Computed values

compound & system & functional & r(Ge–F_leaving) [Å] \\
\hline
intermediate in the aqueous cleavage of the Ge-F bond of Ge(OH)3-F by H3PO4 & 3 further explicit waters, etchant at 1 mol/L, associative path; at this point: adduct & B3LYP-D4/C-PCM & 1.852 \\